Computed values

| Crystal | Functional | Remark | Electronic energy change of the reaction, ΔE [eV] | Gibbs free energy of reaction at 200 °C and 1 bar partial pressure of each gas [eV] | Gibbs free energy of reaction at 300 °C and 1 bar partial pressure of each gas [eV] | Gibbs free energy of reaction at 400 °C and 1 bar partial pressure of each gas [eV] |
|---|---|---|---|---|---|---|
| the reaction Mo(CH2CHCHCH2)3(g) + 8 O2(g) → Mo(s) + CH2CHCHCH2(g) + 8 CO2(g) + 6 H2(g) | RPBE//rev-vdW-DF2 | this method missed its lab check, putting depositions too far uphill | -32.44 | -36.90 | -37.65 | -38.41 |